r2SCAN with HSE06's shift gives Ge0.15Si0.24Sb0.1S0.51 glass (remark: a learned potential made the glass) a real part of the refractive index at 1550 nm of 2.561.
r2SCAN+rVV10 gives Ge0.15Sb0.1Se0.75 glass (remark: a learned potential made the glass) a mass density ρ_m of 4.465 g/cc, a Young's modulus of 16.0 GPa, a mean coordination number of 2.44, an average nearest-neighbor bond length of 2.441 Å and a ΔE_f of -0.107 eV per atom.
r2SCAN+rVV10 gives amorphous Sn38In29Si27Ga6 oxide (remark: a learned potential made the glass) a mass density ρ_m of 5.411 g/cc, a Young's modulus of 99.6 GPa, an average coordination number of the cations of 5.23, an average nearest-neighbor bond length of 1.998 Å and a ΔE_f of -2.08 eV per atom.
r2SCAN+rVV10 predicts that amorphous Hf55Al25Si20 oxynitride with 28% N (remark: a learned potential made the glass) has a mass density ρ_m of 7.076 g/cc, a Young's modulus of 157 GPa, an average coordination number of the cations of 5.26, an average nearest-neighbor bond length of 2.000 Å and a ΔE_f of -2.84 eV per atom.
HSE predicts that As0.37Se0.63 glass (remark: a learned potential made the glass) has a calculated band gap excluding tail states of 2.18 eV.
r²SCAN predicts that HfYOxNy glass (Hf:Y = 79:21, O:N = 92:8) (remark: a learned potential made the glass) has a DC dielectric constant of 20.2.
r2SCAN+D3 gives amorphous Ge30As11Si10Te49 (remark: a learned potential made the glass) a formation energy E_f of 0.0527 eV per atom.
r2SCAN+rVV10 gives Ge0.41Te0.27Se0.32 glass (remark: a learned potential made the glass) a mass density ρ_m of 4.993 g/cc, a Young's modulus of 25.2 GPa, a mean coordination number of 2.78, an average nearest-neighbor bond length of 2.533 Å and a ΔE_f of -0.0704 eV per atom.
r2SCAN with HSE06's shift gives Sn0.51Ga0.27Si0.12Zn0.1O1.765 glass (remark: a learned potential made the glass) a real part of the refractive index at 633 nm of 1.950.
r2SCAN+rVV10 predicts that Sn0.64In0.17Si0.1W0.09O2.005 glass (remark: a learned potential made the glass) has a mass density ρ_m of 6.332 g/cc, a Young's modulus of 110 GPa, an average coordination number of the cations of 5.58, an average nearest-neighbor bond length of 2.031 Å and a ΔE_f of -1.91 eV per atom.
r2SCAN+rVV10 predicts that Ge0.28Te0.29Se0.43 glass (remark: a learned potential made the glass) has a mass density ρ_m of 4.719 g/cc, a Young's modulus of 17.6 GPa, a mean coordination number of 2.57, an average nearest-neighbor bond length of 2.490 Å and a ΔE_f of -0.0965 eV per atom.
r2SCAN with HSE06's shift predicts that AlYHfOxNy glass (Al:Y:Hf = 57:33:10, O:N = 59:41) (remark: a learned potential made the glass) has a calculated optical band gap E_g from the Tauc plot of 4.08 eV and a real part of the refractive index at 633 nm of 2.057.
r²SCAN gives Zr0.65Ta0.24Ti0.11O2.12 glass (remark: a learned potential made the glass) a DC dielectric constant of 23.7.
a learned potential gives Ga0.09As0.46Se0.077S0.374 glass a ρ_mass of 3.709 g/cc, an atom density of 38.01 atoms/nm³ and a mean coordination number of 2.683.
r²SCAN gives amorphous Ga93In7 oxide (remark: a learned potential made the glass) a DC dielectric constant of 11.4.
HSE gives Mg0.54Si0.37Sc0.09O1.415 glass (remark: a learned potential made the glass) a calculated E_g (with band tails) of 5.42 eV.
r2SCAN with HSE06's shift gives amorphous Zr57Ta43 oxide (remark: a learned potential made the glass) a calculated optical band gap E_g from the Tauc plot of 4.77 eV and a real part of the refractive index at 633 nm of 2.163.
r²SCAN predicts that Al0.89Hf0.11O1.555 glass (remark: a learned potential made the glass) has a DC dielectric constant of 9.06.
r²SCAN gives Si-H glass (35 at.% H, balance Si, ρ = 2.146 g/cm³) (remark: a learned potential made the glass) a DC dielectric constant of 12.9.
r2SCAN+rVV10 predicts that Al0.4Hf0.33Sc0.27O1.665 glass (remark: a learned potential made the glass) has a mass density ρ_m of 5.893 g/cc, a Young's modulus of 152 GPa, an average coordination number of the cations of 5.62, an average nearest-neighbor bond length of 2.016 Å and a ΔE_f of -3.56 eV per atom.
r2SCAN with HSE06's shift predicts that amorphous Sb20Ge17Se57Te6 (remark: a learned potential made the glass; this method failed a lab check: Tauc gap, between like materials) has a calculated optical band gap E_g from the Tauc plot of 1.43 eV.
r²SCAN predicts that Ge0.13Te0.38S0.49 glass (remark: a learned potential made the glass) has a DC dielectric constant of 14.1.
a learned potential predicts that Si0.08Sb0.07Te0.085Se0.765 glass has a ρ_mass of 4.238 g/cc and an atom density of 31.11 atoms/nm³.
r2SCAN with HSE06's shift predicts that BAlOxNy glass (B:Al = 67:33, O:N = 68:32) (remark: a learned potential made the glass) has a calculated optical band gap E_g from the Tauc plot of 5.24 eV and a real part of the refractive index at 633 nm of 1.670.